DFT results

- α-aluminium trifluoride (R-3c), As on the Al site (As_Al): DFT (r2SCAN) local moment on the As atom (charge -3, in its PAW sphere) 0.42 μB
- bare Ru(0001) against SiOCH (modelled by methylated amorphous SiO2 with 2.8 Si-CH3 and 1.4 OH per nm²), initial uptake of tricarbonyl(2,3-dimethylbutadiene)ruthenium after the inhibitor acetylacetone (enol) (100 Pa; a layer with a one-molecule gap in each cell wherever it stays), precursor at 10 Pa: transition-state theory on rev-vdW-DF2//r2SCAN+rVV10 (no better than guessing on published processes) (remark: this method missed its lab check on sticking probabilities; first steps on ideal surfaces, not a film's selectivity; one patch of a glass that a learned potential made; the limits are for a further step that takes 1 s or no time; the slab may have a lower form; this approach missed its lab check on selectivity; uptake on Ru(0001) may be too high; uptake on SiOCH may be too low) lower limit of log10 of the uptake rate on Ru(0001) over that on SiOCH (250 °C) 12.6, lower limit of log10 of the uptake rate on Ru(0001) over that on SiOCH (350 °C) 11.6, upper limit of log10 of the uptake rate on Ru(0001) over that on SiOCH (250 °C) 15.0, upper limit of log10 of the uptake rate on Ru(0001) over that on SiOCH (350 °C) 14.0
- wurtzite-type GaN with magnesium substituted on 8.33% and hafnium on 8.33% of the cation sites, (0001) film at -2% biaxial strain, one quasi-random Ga40Mg4Hf4N48 cell, single domain: DFT-LDA (remark: not checked against measurements) piezoelectric constant e33 0.93 C/m², piezoelectric constant e31 -0.68 C/m², piezoelectric constant e15 -0.43 C/m², piezoelectric constant e31,f of a clamped film -0.98 C/m²
- reaction Ru(CH2CHCH2)2(cod)(g) + 28 O3(g) → Ru(s) + 14 CO2(g) + 11 H2(g) + 28 O2(g), cod: 1,5-cyclooctadiene: rev-vdW-DF2 (remark: this method missed its lab check, putting depositions too far uphill) electronic reaction energy -91.49 eV, reaction free energy with each gas at 1 bar (200 °C) -108.81 eV, reaction free energy with each gas at 1 bar (300 °C) -112.11 eV, reaction free energy with each gas at 1 bar (400 °C) -115.37 eV
- regular Ga–O bond near the interface between amorphous InGa3Zn2O8 and amorphous Al2O3 on top of it, 1.3 Å into the amorphous Al2O3 from interface 1, total charge 0, reaction: among the atoms of Ga-O + H2, a step that breaks H-H and forms O-H and Al-H: RPBE (remark: one path at one site in one model; a more direct path may be much lower; a higher saddle may be missing; not checked against measurements) forward barrier 1.41 eV, reverse barrier 0.59 eV
- polar orthorhombic (Pca21) ZrO2 with La on 6.25% of the cation sites, Gd on 6.25% of the cation sites and compensating vacancies on 3.12% of the O sites, stress-free, one quasi-random Zr28La2Gd2O62 cell, single domain, axis 1 the long one and 3 along the polarization as counted from fluorite: DFT (r2SCAN) (remark: not checked against measurements; the polar phase is strongly distorted; uncertain, as one strain is very soft) piezoelectric constant d31 4.0 pm/V, piezoelectric constant d32 -3.8 pm/V, piezoelectric constant d15 3.0 pm/V, piezoelectric constant d24 17.9 pm/V
- the first transition state in the aqueous cleavage of the Si-O bond of Si(OH)-O at a corner of the prism Si6O9, on the edge between its two triangles, whose other corners bear H (a cluster model of SiO2) by HF, 3 further explicit waters, etchant at 1 mol/L, associative path; at this point: Si-F forms: ωB97M-V/SMD//B3LYP-D4 Si-O Wiberg bond order (bond to the leaving group) 0.68, intrinsic atomic orbital charge on the central Si 1.92 e, intrinsic atomic orbital charge on the leaving O -1.00 e, Si-F Wiberg bond order (forming bond) 0.19
- electron-attachment-induced CO loss from gas-phase NbF5(CO) giving NbF5⁻: r2SCAN-D4//ωB97X-D3(BJ) (remark: not checked against measurements) thermochemical threshold energy at 0 K -1.20 eV
- the gas-phase reaction MoOF4 + cyclo[OSiH2OSiH2] → MoO(OSiH2OSiH2F)F3, second reactant: a molecular model of a siloxane ring of two Si; surface modeled: silica: ωB97X-D3(BJ) Mo-F distance (reacting bond in the first reactant) 1.84 Å, Mo-F Mayer bond order (reacting bond in the first reactant) 0.90, Hirshfeld charge on the Mo in the first reactant 1.13 e, Si-O distance (reacting bond in the second reactant) 1.68 Å, Si-O Mayer bond order (reacting bond in the second reactant) 1.06, Hirshfeld charge on the Si at the reaction site in the second reactant 0.5 e
- zinc-blende SiGe (F-43m), N at an interstitial site (N_i), an ordered alloy, in the lowest form on its migration path: DFT (r2SCAN) (remark: not checked against measurements) lowest principal value of the elastic dipole (positive if it expands the crystal) (charge -1, Fermi level at the valence band top) -0.2 eV, middle principal value of the elastic dipole (positive if it expands the crystal) (charge -1, Fermi level at the valence band top) 2.1 eV, highest principal value of the elastic dipole (positive if it expands the crystal) (charge -1, Fermi level at the valence band top) 9.3 eV
- hydroxylated bixbyite Y2O3(111) surface with a bridging OH density of 3.1 nm⁻², reaction O-H* + MoO2Cl2 → O-MoO2Cl* + HCl (first ligand exchange), 1.94 nm² cell: r2SCAN+rVV10 Bader charge of the reacting O atom at the transition state -1.16 e, Bader charge of the reacting H atom at the transition state 0.57 e, Bader charge of the reacting Mo atom at the transition state 2.59 e, Bader charge of the reacting Cl atom at the transition state -0.70 e
- gas-phase reaction MoH2Cp2 + cyclo[OSiH2OSiH2] → MoH(OSiH2OSiH3)Cp2, second reactant: a molecular model of a siloxane ring of two Si; surface modeled: silica: transition-state theory with Eckart tunneling on ωB97M-V//ωB97X-D3(BJ) (remark: not checked against measurements) log10 of the rate constant in cm³ molecule⁻¹ s⁻¹ (100 °C, high-pressure limit) -35.4, log10 of the rate constant in cm³ molecule⁻¹ s⁻¹ (200 °C, high-pressure limit) -30.9, log10 of the rate constant in cm³ molecule⁻¹ s⁻¹ (300 °C, high-pressure limit) -27.9, log10 of the rate constant in cm³ molecule⁻¹ s⁻¹ (400 °C, high-pressure limit) -25.8